Calculated properties

r2SCAN gives the lutetium platinum germanide LuPtGe in #62 a net spin moment of 0.0 μB per atom.
r2SCAN gives Nb2Fe3Ga in P63/mmc a net spin moment of 0.0 μB per atom.
r2SCAN predicts that SmRhSn intermetallic in #189 (remark: 4f moments left out) has a net spin moment of 0.0 μB per atom.
r2SCAN predicts that MgAu₃ intermetallic in #194 has a net spin moment of 0.0 μB per atom.
r2SCAN gives ZrMnPt₆ intermetallic in #225 a net spin moment of 0.0 μB per atom.
r2SCAN predicts that ordered Mg₀.₈Hg₀.₂S in #160 has a net spin moment of 0.0 μB per atom.
r2SCAN gives Ti6RhGa5 in P4/mmm (remark: the magnetic order is undecided) a net spin moment of 0.1 μB per atom.
r2SCAN gives Nd₂Ni₂Ga intermetallic in #71 (remark: 4f moments left out) a net spin moment of 0.0 μB per atom.
HSE06 gives the barium nickel oxide Ba₃NiO₄ in #148 (remark: the magnetic order is undecided) a net spin moment of 0.2 μB per atom.
r2SCAN gives Ni₃Mo₂O₁₁Te in #12 a net spin moment of 0.0 μB per atom.
r2SCAN+D4 gives alpha-germanium selenide in #62 a net spin moment of 0.0 μB per atom.
r2SCAN+rVV10 predicts that anti-K2NiF4-type Bi₂Ca₄O has a net spin moment of 0.0 μB per atom.